Simulation summary

pristine W(110) compared to a-SiO2 with a surface OH density of 4.1 per nm², initial uptake of bis(cyclopentadienyl)dimethylhafnium after the inhibitor 3-hexyne (100 Pa; a layer with a one-molecule gap in each cell wherever it stays), p_precursor = 10 Pa by transition-state theory on optB88-vdW//r²SCAN+rVV10 (no better than guessing on published processes) (remark: r2SCAN+rVV10 missed its lab check on sticking probabilities; first steps on ideal surfaces, not a film's selectivity; one patch of a glass that a learned potential made; the limits are for a further step that takes 1 s or no time; the slab has a lower form; this approach missed its lab check on selectivity; uptake on W(110) is rough) -> lower bound on the uptake rate on W(110) relative to that on SiO2 at 350 °C, as log10 -26.4, upper estimate of log10 of the uptake rate on W(110) relative to SiO2 at 350 °C -25.2